As_Si substitutional defect at the (114) symmetric [1-10]-tilt grain boundary in C11b WSi2, preferred segregation site, areal solute density 1/0.82 nm⁻²; r²SCAN; shortest As-W distance from the solute 2.50 Å; shortest As-Si distance from the solute 2.73 Å; Bader charge of the As solute -0.55 e; Voronoi volume of the As solute 15.1 Å3